DFT results

* La1 Pb1 Pd2 (Fm-3m, #225), (210)-oriented surface: r2SCAN surface formation energy 0.83 J/m2
* Al1 Nb1 Ni6 (P4/mmm, #123): r2SCAN net magnetic moment μ 0.00 Bohr magnetons per atom
* Sc3Al (P63/mmc): r2SCAN theoretical density 3.08 g/cc, energy above the convex hull of competing phases -13 meV/atom, atomization energy per atom 4.21 eV atom⁻¹, total DOS at the Fermi energy 0.84 per eV per atom
* silver indium diphosphate (P2_1/c, #14): r2SCAN theoretical density 4.62 g/cc, energy above the convex hull of competing phases -30 meV/atom, atomization energy per atom 4.94 eV atom⁻¹ [measured: density = 4.67 g/cm³ (monoclinic, single crystal, calculated from X-ray cell)]